{"formula": "LaNiAs2", "sg": "No. 129", "case": "(100)-oriented surface, 9.9 Å thick", "xc": "r2SCAN", "average DOS within approximately ±0.2 eV of the Fermi level [states/eV per atom]": 0.745}
{"formula": "ordered Ga0.75Al0.25As0.5Sb0.5", "sg": "No. 1", "case": "neutral missing Ga atom (VGa) (site 1 of 3), 32-atom supercell, elemental reference states", "xc": "PBEsol", "formation energy [eV]": 2.6}